Fe-doped tetragonal (P42/nmc) ZrO2 with Fe on 18.8% of cation sites and compensating vacancies on 4.69% of O sites (zero external stress, random alloy modelled by one Zr26Fe6O61 SQS) was studied in HSE06 on r²SCAN+rVV10 geometries (remark: the same calculation in r2SCAN+rVV10 missed its lab check; the tetragonal cell is distorted, and is tetragonal only on average; an electronic state is unsure), where its energy difference from the polar Pca2_1 phase, E − E(Pca2_1) equals -28.3 meV per formula unit.

Within rev-vdW-DF2//r²SCAN+rVV10, the etch step (*O)3Si(CH3) + HF(g) → (*O)3SiF + CH4(g) (HF replacing CH3) on amorphous SiO2 with 4.1 Si-CH3 per nm² (at the Si that starts bonded to O at 1.61, O at 1.64, O at 1.66 and C at 1.84 Å, whose 1.84 Å bond breaks, 1.45 nm² cell) (remark: not checked against measurements; may include the release of crowding strain; one patch of a glass that a learned potential made; one site of one small amorphous model) is found to have an energy of the separated products relative to the separated reactants of -1.55 eV, a relative energy of the adsorbed product state (separated reactants = 0) of -1.66 eV and a desorption energy of the gas-phase product of 0.11 eV.

Within r²SCAN+rVV10, GeH4 adsorbed on fluorinated monoclinic HfO2(-111), with 18.3 F per nm² (coverage 0.76 per nm², intact) (remark: not checked against measurements; the surface is metastable, as it has a lower form) is found to have an adsorption energy E_ads (negative = exothermic) of -0.32 eV.

Tetrakis(dimethylamido)hafnium adsorbed on a full inhibitor layer of acetylacetone (enol) (bound by Hacac + OH* → C5H7O2* + H2O; 3.6 per nm²), less one molecule per cell, on amorphous Al2O3 with 7.2 OH/nm² (1.11 nm² surface unit cell) was studied in rev-vdW-DF2//r²SCAN+rVV10 (remark: not checked against measurements; one patch of a glass that a learned potential made; the slab has a lower form), where its molecular adsorption energy (negative if bound) equals -0.61 eV.

the splitting of a free ZnFBr molecule into neutral ZnF and Br fragments was studied in B2GP-PLYP-D3(BJ)//ωB97X-D3(BJ) (remark: not checked against measurements), where its bond strength (BDE, 0 K) equals 3.79 eV.

Within DFT-r2SCAN, Σ5 (210)[001] symmetric tilt grain boundary of Cu3Au-type Al3Sc with substitutional Mg on Sc sites (2.68 solute atoms/nm²) is found to have a closest Mg-Al approach of 2.87 angstrom and an increase in normal expansion over the pure, solute-free grain boundary of -0.01 angstrom.

gaseous AsH2(SMe) (name: (methanethiolato)arsine) was studied in ωB97X-D3(BJ), where its zero point energy (ZPE) equals 1.516 eV, its lowest vibrational frequency in the harmonic approximation equals 180 cm^-1 and its highest harmonic frequency equals 3163 cm^-1.

The reaction HfCl4 → HfCl3* + Cl* at a full inhibitor layer of CF3COOH (bound by CF3COOH → C2OF3* + O* + ½ H2; 3.4 per nm²) on pristine W(110) (1.48 nm² surface unit cell) was studied in rev-vdW-DF2//r²SCAN+rVV10 (remark: not checked against measurements), where its energy of the adsorbed products relative to the separated reactants equals -1.34 eV.

The F interstitial (F_i) in monoclinic As2Se3 [P21/c] (at the chemical-potential limit giving the lowest formation energy, Δμ(F) = -2.95 eV (elemental reference)) was studied in r²SCAN+rVV10 with HSE06 band edges (remark: a lower state may be missing; the defect may not keep this charge in a larger cell; not checked against measurements), where its defect formation energy of the +2 charge state for EF at the valence band edge equals 1.09 eV.

Interstitial Si in beta-Si3N4 [P63/m] (charge +3, spin 1/2, about Cs symmetry, nucleus: N with 3 Si at 1.74 to 1.76 Å, 1.74 Å from the atom with the most spin) was studied in DFT-HSE06, where its Np↑ − Np↓ in the atom's PAW sphere equals 0.103 electrons.

Within LAK, NiSi [Pmmn] (cell chosen so that a < b) (remark: not checked against measurements) is found to have a ballistic conductance per unit area across the (111) plane of 0.527 ×10¹⁵ S/m² and an average Sharvin conductance per unit area over all plane orientations of 0.539 ×10¹⁵ S/m².

The reaction La(OCH3)* + 2 F* → La vacancy + LaF2(OCH3)(g) at a top La atom (originally bonded to 9 F) on (0001) LaF3 (surface unit cell of 1.33 nm²) was studied in HSE06-D3(BJ)//r²SCAN+rVV10 (remark: not checked against measurements), where its ΔE_des of the etch product equals 5.98 eV.